Simulation summary

formula & symmetry & system & method & remark & result \\
\hline
Co2FePd & P2_1/m & - & PBEsol & - & DOS within ~0.2 eV of EF 1.082 states/eV per atom; degree of spin polarisation around EF -69.74 %; largest local spin magnetic moment μ_spin 2.600 Bohr magnetons \\
Ag & - & - & LDA & - & DOS within ~0.2 eV of EF 0.256 states/eV per atom; Fermi-surface average of vF 14.39 10⁵ m/s \\
Cu2Se2Tl & I4/mmm & (100) biaxial strain, ε∥ = +2.4%, ε⊥ = 0 & PW91 & - & DOS within ~0.2 eV of EF 0.455 states/eV per atom \\
Co6FeNi & Pm & - & PBEsol & doubtful & DOS within ~0.2 eV of EF 1.054 states/eV per atom \\
BaPbNiO3 & Imm2 & at 2.5 GPa & PBE & doubtful & DOS within ~0.2 eV of EF 0.553 states/eV per atom \\
Hf2P & P-62m & - & PBEsol & - & DOS within ~0.2 eV of EF 0.654 states/eV per atom \\
CdPbSe2 & P4mm & - & rVV10 & - & DOS within ~0.2 eV of EF 0.181 states/eV per atom; Fermi-surface average of vF 5.246 10⁵ m/s \\
SnTi2 & P6_3/mmc & +1% isotropic strain within the (0001) plane & PBE & doubtful & DOS within ~0.2 eV of EF 0.619 states/eV per atom \\
Au2AgIn2 & P3m1 & +1.5% biaxial strain in the (0001) plane & LDA & doubtful & DOS within ~0.2 eV of EF 0.346 states/eV per atom \\
CuPtZr2 & P4/mmm & - & RPBE & - & DOS within ~0.2 eV of EF 0.950 states/eV per atom; Fermi-surface average of vF 3.480 10⁵ m/s \\
AsCu2PSi & P4mm & - & PBE & doubtful & DOS within ~0.2 eV of EF 0.317 states/eV per atom \\
TlInSb2 & P4/mmm & on the lattice of TlInBi2 & LDA & - & DOS within ~0.2 eV of EF 0.475 states/eV per atom; Fermi-surface average of vF 8.304 10⁵ m/s \\
CNi2Zn & Fm-3m & - & PBE & - & DOS within ~0.2 eV of EF 0.770 states/eV per atom; Fermi-surface average of vF 3.089 10⁵ m/s \\
NiRu & P4/mmm & - & PBEsol & - & DOS within ~0.2 eV of EF 1.304 states/eV per atom; Fermi-surface average of vF 3.898 10⁵ m/s \\
ordered Sn0.5Ge0.5 & P6_3/mmc & - & WC & - & DOS within ~0.2 eV of EF 0.543 states/eV per atom; Fermi-surface average of vF 9.628 10⁵ m/s \\
SeTeTi & - & nanosheet & PBEsol & - & DOS within ~0.2 eV of EF 0.427 states/eV per atom \\